Simulation summary

Crystal, Space group, System, Theory, Remark, Result
otherwise clean AlN(10-10), -, "reaction GaCl2* → GaCl* + Cl* (decomposition of an adsorbed fragment; the group's Cl moves to a surface Al atom that is three or more bonds from its site, and its Ga atom bonds to a surface N atom that is two bonds from its site) at two bonded surface atoms (Al-H and N-GaCl2), 1.23 nm² cell", r2SCAN+rVV10, the surface rearranged as it relaxed, TS bond length of the new Cl-Al bond 2.72 Å; TS bond length of the new Ga-N bond 1.99 Å; saddle-point distance R(Ga···Cl) of the bond broken in the reaction 3.82 Å
gallium arsenide, -, "gallium–nitrogen complex (Ga_{As}–N_{As}), charge 0, Cs symmetry, local vibrational mode: the highest of 3", r2SCAN, the ground state's spin is unsure; another spin is lower in r2SCAN, fractional contribution of the defect's nitrogen atom to the kinetic energy of the mode 0.94; fraction of the mode's kinetic energy on a Ga atom 2.05 Å from the defect's N atom 0.03; angular deviation from ⟨111⟩ of the motion of the nitrogen atom in the defect 10 degrees
amorphous In-Ga-Zn oxide (In:Ga:Zn = 10:1:1), -, "In atom (bonded to 5 O; 3.83 Å from the defect) at an O vacancy with one H 2.5 Å away (charge -1; as H on metal; the missing O was bonded to 2 In and 1 Ga; the metals nearest to the vacant site are In at 1.4 Å, Ga at 1.6 Å, In at 2.2 Å, In at 3.2 Å and In at 3.5 Å)", r2SCAN, "such values missed their lab check, which had only other elements; a learned potential made the glass; metals trap two of the electrons, and in HSE06 such forms are almost never as stable as charge +1", ¹¹⁵In C_Q 185 MHz; EFG asymmetry parameter η 0.08
amorphous SiO2 with 1.4 free OH per nm², -, "one impact of a neutral 25 eV Cl atom, incident along the normal, on a line that passes 0.34 Å from O 0.6 Å below the top and 1.46 Å from Si 1.2 Å below the top, slab at 0 K, at the moment of the greatest force on the projectile", RPBE on r2SCAN geometries, "not checked against measurements; one trajectory, not a mean; a learned potential made the glass", system potential energy measured from that of the unperturbed target and the free projectile 8.89 eV
gallium nitride, -, "lithium–phosphorus complex (Li_{Ga}–P_{N}), defect charge -1, electron spin 1/2, point symmetry close to C_3v", HSE06, -, total spin-up minus spin-down population of the Ga atoms 0.06 electrons; total spin-up minus spin-down population of the Li atoms 0.04 electrons; total spin-up minus spin-down population of the N atoms 0.38 electrons; total spin-up minus spin-down population of the P atoms 0.52 electrons
hexagonal ZnO (P63mc) with Mn substituting for 6.25% of the Zn atoms (2.6×10²¹ cm⁻³), -, "periodic charge-neutral doping, pristine r2SCAN lattice constants, SOC not included", LAK on r2SCAN geometries, not checked against measurements; the valence band edge is ill-defined, computed mean energy of the second-lowest majority-spin Mn d gap level relative to the VBM 0.86 eV; computed bottom of the second-lowest majority-spin Mn d level in the gap (above the valence band edge) 0.58 eV; computed top of the second-lowest majority-spin Mn d level in the gap (above the valence band edge) 1.12 eV; filling of the second-lowest majority-spin Mn d level in the gap 100 %; share on Mn of the second-lowest majority-spin Mn d level in the gap 68 %
ordered Hf0.5Zr0.5O2, "Pc, #7", "carbon–strontium complex (C_{O}–Sr_{Hf}), ordered alloy, lowest-energy configuration for each charge state", r2SCAN, the supercell may bias an open shell's anisotropy; not checked against measurements, "min eig(P_ij), elastic dipole tensor, q = -1, E_F − E_VBM = 0 (positive for expansion) 16.2 eV; middle eigenvalue of the elastic dipole tensor, charge state -1, E_F at the valence band maximum (positive for lattice expansion) 23.2 eV; P_max(q = -1, E_F = E_VBM), largest eigenvalue of the elastic dipole tensor (positive = expansion) 28.8 eV"
"SiCl4* dissociation to SiCl3* + Cl* on the Co/Si termination of CoSi(100), Cl-precovered at 6.8 nm⁻²", -, 1.17 nm² of surface per periodic cell, rev-vdW-DF2, "this method missed its lab check on clean surfaces' barriers; the surface itself rearranges; the layer rearranges into a higher form than its reference, and a lower one may exist; DFT didn't follow the whole path", reaction barrier measured from the adsorbed reactant 1.79 eV; E_TS − E(gas-phase reactant) 1.43 eV
clean Pt(111), -, "one impact of a neutral 4 eV Xe atom, incidence angle 45° from the surface normal, impact parameters 1.61 and 0.84 Å to two top-layer Pt atoms, slab at 0 K, depth measured from the topmost host atom, positive inward", r2SCAN molecular dynamics, "one trajectory, not a mean", projectile–nearest-atom separation at 1.3 fs 4.47 Å; projectile–nearest-atom separation at 27.2 fs 4.12 Å; projectile–nearest-atom separation at 53.7 fs 3.63 Å; projectile–nearest-atom separation at 80.1 fs 3.05 Å; projectile–nearest-atom separation at 107.1 fs 2.53 Å; projectile–nearest-atom separation at 130.4 fs 2.28 Å
zinc-blende ZnSe, F-43m, "Li on Zn's site next to a vacancy of Zn, charge -1, Cs symmetry", r2SCAN, -, mean Li–Se distance over 3 neighbors of the defect Li atom in a 64-site cell with one k-point 2.463 Å; net μ_spin 0 μB
"HfO2(001) (monoclinic, hydroxylated, bridging OH at 7.6 nm⁻²)", -, "Cl atom (in Cl4Ta; bonded to Ta; one of 2 alike) of the adsorbed product of the step O-H* + TaCl5 → O-TaCl4* + HCl, adsorption density 0.95 nm⁻²", r2SCAN ΔSCF on r2SCAN+rVV10 geometries, not checked against measurements; the product may have lower forms, "Cl 2p3/2 chemical shift referenced to gas-phase TaCl5, mean of 5 Cl bonded to Ta -2.15 eV; ΔBE_i(Cl 2p3/2) vs. gas-phase TaCl5 (Cl bonded to Ta), mean over 5 such atoms -1.18 eV; CLS_FS of Cl 2p3/2 with respect to Cl bonded to Ta in gaseous TaCl5, a mean over 5 such atoms -0.97 eV"
bilayer of α-In2Se3-type Al2Se3 (fourfold side down) in AbBcA CbBaC stacking, -, "anion positions in capital letters, lowest atomic plane first", rev-vdW-DF2 with spin-orbit coupling, "not checked against measurements; rough, as the gap is nearly or fully closed", energy of the valence band top at the Gamma point measured from the vacuum level above -6.568 eV; contribution of layer 1 from the bottom to the valence band maximum 0.00 %; contribution of layer 2 from the bottom to the valence band maximum 100 %; conduction band edge at M with respect to the vacuum level above the slab -6.513 eV; layer-projected weight of the conduction band minimum (CBM) on layer 1 from the bottom 99 %; layer-projected weight of the conduction band minimum (CBM) on layer 2 from the bottom 1 %